DFT results

When vacancy-mediated Zn diffusion in hexagonal niobium(III) nitride (NbN) in P-6m2 (substitutional on the N site, paired with V_N) is calculated with RPBE on r2SCAN geometries (remark: not checked against measurements; activation energies built on it missed their lab check), the activation energy for migration within the (001) plane is 2.69 eV, the upper bound on the migration barrier for three-dimensional diffusion is 4.80 eV and the maximum saddle-point energy of the dopant-moving jumps, with the lowest dopant–vacancy pair as zero is 0.81 eV. We ran RPBE on Ni migration by the vacancy mechanism in Pt in Fm-3m (path: the lowest for long-range travel, on Pt's site, paired with a vacancy of Pt) and found that its migration barrier E<sub>m</sub> is 1.08 eV. We ran HSE06 on Zr<sub>i</sub> diffusion in α-quartz germanium oxide in P3<sub>1</sub>21 (path: the lowest for long-range travel along one line, charge +2) (remark: not checked against measurements) and found that its migration barrier E<sub>m</sub> is 2.51 eV, its activation volume for migration (positive when the barrier increases with pressure) is 4.3 Å^3, its slope of migration energy vs. tensile biaxial strain in the (001) plane is 18 meV/%, its lower limit over orientations of the slope of hopping barrier versus tensile strain, uniaxial loading along [100] is -19 meV/% and its (∂E<sub>m</sub>/∂ε)_max over orientations, uniaxial stress along [100], tension positive is 28 meV/%. When Sn migration by the interstitial mechanism in Ta4N3 in I4/mmm (vacancy-ordered rock-salt structure) is calculated with RPBE on r2SCAN geometries (remark: not checked against measurements; a lower path may be missing), the activation energy for migration within the (001) plane is 3.49 eV, the upper bound on the migration barrier for three-dimensional diffusion is 4.79 eV and the formation energy of the highest transition state for Sn migration, referenced to bulk Sn is 11.81 eV.